Calculated properties

Calculations on a C atom (in a molecule with no bond to the surface; bonded to 3 H and C; one of 3 alike) of intact adsorbed B(OEt)3 on α-cristobalite SiO$_{2}$(101) surface with 4.9 single silanol groups per nm² (at a coverage of 0.61/nm²) with HSE06 ΔSCF on r2SCAN+rVV10 geometries (remark: its lab check passed, but had no case like this) yield a C 1s binding energy (referenced to the vacuum level of the adsorbate-free surface, calibrated to one measured line) of 290.73 eV.
With PBEsol ΔSCF on r2SCAN+rVV10 geometries, we obtain for a C atom (in C10H24N3W; bonded to 3 H and C; 2.3 Å above the adsorbate-free surface's top heavy atom; one of 3 alike) of the adsorbed product of the step O-H* + W(NtBu)2(NMe2)2 → O-W(NtBu)2(NMe2)* + HNMe2 on hydroxylated monoclinic HfO2(-111), with 2.3 terminal OH and 2.3 bridging OH per nm² (coverage 0.76 per nm²) (remark: its lab check passed, but had no case like this; the product may have lower forms) a C 1s binding energy (referenced to the vacuum level of the adsorbate-free surface, calibrated to one measured line) of 289.31 eV.